First-principles data

* 5-layer stack of WSe2 in AbA CaC AbA BcB CaC stacking, stacking order: bottom → top, anions: uppercase: r2SCAN+rVV10 (remark: not checked against measurements) valence band maximum relative to the vacuum above (at Γ) -5.141 eV, share of the valence band maximum on layer 1 from the bottom 1 %, share of the valence band maximum on layer 2 from the bottom 9 %, share of the valence band maximum on layer 3 from the bottom 30 %, share of the valence band maximum on layer 4 from the bottom 44 %, share of the valence band maximum on layer 5 from the bottom 16 %
* glassy Ga2O3, O atom (neighbours Ga at 1.87 Å (which has 4 O), Ga at 1.92 Å (5 O), Ga at 2.00 Å (6 O); 2.67 Å from the defect) at an O vacancy (charge +1; the missing O was bonded to 3 Ga; nearest metals Ga at 1.7 Å, Ga at 1.8 Å, Ga at 2.1 Å, Ga at 3.1 Å and Ga at 3.1 Å): HSE06 on r2SCAN geometries (remark: a learned potential made the glass; this form is never the stable one in HSE06) net s spin on the atom (in its PAW sphere) 0.008 electrons, net p spin on the atom (in its PAW sphere) 0.044 electrons
* bulk ZnO (P63mc) in which lutetium occupies 6.25% of the zinc positions (impurity density 2.6×10²¹ cm⁻³), neutral dopants in a periodic supercell, undoped r2SCAN lattice parameters, without SOC: TASK on r2SCAN geometries (remark: not checked against measurements) Fermi level above the conduction band edge 1.697 eV
* an adlayer of atomic O on Si-terminated Mo3Si(110), 1.35 nm² cell: RPBE//rev-vdW-DF2 (remark: not checked against measurements; lies above a mixture of thinner and denser layers in rev-vdW-DF2) mean formation energy per adsorbate (3.0 per nm², against O2(g)) -2.73 eV, mean formation energy per adsorbate (5.9 per nm², against O2(g)) -2.74 eV, mean formation energy per adsorbate (8.9 per nm², against O2(g)) -2.73 eV
* a free-standing (001) film of 6 cation layers cut from polar orthorhombic (Pca21) Hf0.5Zr0.5O2, polar axis c, Hf and Zr in alternate planes, with 1 × (O²⁻ added on the positive face and O²⁻ taken off on the negative face) per 26 Å² cell, faces named by its polarization as cut: r2SCAN+rVV10 (remark: not checked against measurements; the film left that phase as it relaxed, and what it became depends on the search; the k-mesh can miss a band edge) ionisation energy (polarization's positive face) 7.33 eV, ionisation energy (polarization's negative face) 7.33 eV, electron affinity (polarization's positive face) 3.22 eV, electron affinity (polarization's negative face) 3.22 eV, calculated band gap (counting any surface states) 4.11 eV
* P4mm BaTiO3(001) slab between two SrO-terminated SrRuO3(001) electrodes held at the same potential, ferroelectric thickness 17 cation layers, TiO2 terminal planes, -0.6% strain along both in-plane axes, cubic perovskite SrRuO3 contacts strained to match the film, ideally abrupt interfaces, one domain: TASK on r2SCAN+rVV10 geometries (remark: the same calculation in r2SCAN+rVV10 missed its lab check; sensitive to spin; includes any change in the interface's bonding) change in the electron barrier on polarization switching (pointing away from the electrode minus toward it) 0.99 eV
* m-HfO2(001) with 7.6 bridging OH nm⁻², after Cl substitution of 5.7 OH nm⁻², reaction OH(surface) + HCl(g) → Cl(surface) + H2O(g), 1.05 nm² surface cell: rev-vdW-DF2//r2SCAN+rVV10 (remark: not checked against measurements) mean reaction energy (from zero up to this coverage) 0.07 eV, mean reaction energy (from 3.8 per nm² up to this coverage) 0.20 eV
* β-Si3N4(0001) with 6.0 NH2 and 6.0 NH per nm², band of the C-H stretch of CH3 bonded to N (the 2nd highest in wavenumber of 4 such; one mode per cell) at the reacting site after the step N-H* + Hf(NEtMe)4 → N-Hf(NEtMe)3* + HNEtMe, 1.5 nm² cell: DFT-PBEsol (remark: not checked against measurements; the product may have lower forms) infrared intensity (per cell, field normal to the surface) 1.5 km/mol
* Al adatom on Al-terminated fluorite AuAl2(111), lowest-energy termination, no surface reconstruction: r2SCAN + transition-state theory with r2SCAN vibrations (remark: this method missed its lab check on pure metals' adatoms; this ideal face wouldn't be stable in equilibrium) log10 of the defect's own diffusion coefficient in cm²/s at 300 °C -9.1
* 4H-carborundum, missing C atom next to a substitutional Al impurity at the Si site (v_C–Al_Si), 4H polytype, charge 0, spin 1/2, on the hexagonal site of C and the quasi-cubic site of Si, about Cs symmetry, nucleus: C with 4 Si at 1.87 to 1.89 Å, 1.87 Å from the atom with the most spin: DFT-HSE06 isotropic ¹³C hyperfine coupling a 19.1 MHz, axial ¹³C hyperfine coupling b (A∥ = a + 2b) 4.89 MHz, net spin on the atom (in its Voronoi cell) 0.051 electrons, net s spin on the atom (in its PAW sphere) 0.003 electrons, net p spin on the atom (in its PAW sphere) 0.022 electrons
* elemental silver (Fm-3m, cubic), substitutional Fe dopant (Fe_Ag): RPBE local magnetic moment of the Fe defect atom along the cell's 3.13 μB
* bare Ru(0001), reaction Ru(chd)(CO)3 → C9H7O3Ru* + H* (by C-H scission; Ru(chd)(CO)3 = tricarbonyl(1,3-cyclohexadiene)ruthenium) at a full inhibitor layer of acetylacetone (enol) (bound by Hacac → C5H7O2* + ½ H2; 2.5 per nm²), 1.57 nm² cell, gas at 10 Pa: transition-state theory on r2SCAN+rVV10 (remark: not checked against measurements; the inhibitors move aside, over an unknown barrier; with estimated vibrations) log10 of the prefactor of the reaction from the adsorbed state in s⁻¹ (250 °C) 10.2, log10 of the rate constant of the reaction from the adsorbed state in s⁻¹ (250 °C) -3.7